Calculated properties

| Formula | Space group | Functional | Remark | Result |
|---|---|---|---|---|
| GeIrNiSi | Pmc2_1 | SevenNet-0 (machine-learned potential) | doubtful: it relaxed to a cell whose proportions differ from the given one's by over 8% | shear modulus (Hill average) 39.78 GPa; Young's modulus (Hill average) 110.2 GPa; Poisson's ratio (Hill average) 0.386; longitudinal speed of sound in a polycrystal 4.502 km/s; transverse speed of sound in a polycrystal 1.942 km/s; elastic Debye temperature 272.1 K |
| BiCl6Li2Na | R3 | PET-OMat-S (machine-learned potential) | - | shear modulus (Hill average) 8.61 GPa; Young's modulus (Hill average) 22.23 GPa; elastic constant C11 35.10 GPa; elastic constant C12 14.16 GPa; elastic constant C13 8.60 GPa; elastic constant C33 28.45 GPa |
| ordered Hg0.75Zn0.25Se0.25Te0.75 | Pmm2 | GAM | - | shear modulus (Hill average) 13.15 GPa; Young's modulus (Hill average) 34.34 GPa; Poisson's ratio (Hill average) 0.306; longitudinal speed of sound in a polycrystal 2.678 km/s; transverse speed of sound in a polycrystal 1.415 km/s; elastic Debye temperature 143.0 K |
| Zn4SnGeO8 | C2/m | rigid-ion Morse (force field) | - | shear modulus (Hill average) 63.03 GPa; Young's modulus (Hill average) 165.4 GPa; highest zone-centre vibration of the computed cell 875.9 cm⁻¹; Poisson's ratio (Hill average) 0.312; longitudinal speed of sound in a polycrystal 6.004 km/s; transverse speed of sound in a polycrystal 3.137 km/s |
| NaCa2PO | P4/mmm | DFT-LDA | - | shear modulus (Hill average) 55.64 GPa; Young's modulus (Hill average) 132.8 GPa; elastic constant C11 161.8 GPa; elastic constant C12 41.46 GPa; elastic constant C13 20.44 GPa |
| Br5CuLi4 | R3m | PET-OMat-S (machine-learned potential) | - | shear modulus (Hill average) 8.02 GPa; Young's modulus (Hill average) 21.53 GPa; elastic constant C11 37.18 GPa; elastic constant C12 18.22 GPa; elastic constant C13 14.45 GPa; elastic constant C33 37.34 GPa |
| GaZn5Zr | P4/mmm | SevenNet-0 (machine-learned potential) | doubtful: it relaxed to a cell whose proportions differ from the given one's by over 8% | shear modulus (Hill average) 15.29 GPa; Young's modulus (Hill average) 43.09 GPa; elastic constant C11 95.35 GPa; elastic constant C12 87.97 GPa; elastic constant C13 63.99 GPa; elastic constant C33 95.76 GPa |
| ordered Mg0.25Zn0.75S0.5Te0.5 | C2 | MACE-MPA-0 (machine-learned potential) | - | shear modulus (Hill average) 21.28 GPa; Young's modulus (Hill average) 55.82 GPa; highest zone-centre vibration of the computed cell 304.1 cm⁻¹; energy of mixing from Mg2STe and Zn2STe in the I-42d structure 7.789 meV/atom; Poisson's ratio (Hill average) 0.311; longitudinal speed of sound in a polycrystal 4.200 km/s |